Calculated properties

Within LDA, PtGe₂ (Pnnm) is found to have a shear modulus of 61 GPa and a Young's modulus of 160 GPa.